First-principles data

type-I clathrate Ba$_{4}$Si$_{23}$ / r2SCAN / reflectivity for light of wavelength 450 nm: 45 % / reflectivity for light of wavelength 550 nm: 32 % / reflectivity for light of wavelength 633 nm: 27 % / reflectivity for light of wavelength 650 nm: 28 %
Mo2CrB2 in Immm / r2SCAN / ρλ product along the least favorable axis: 11.6 ×10⁻¹⁶ Ω m² / spin polarization of the current: -3 %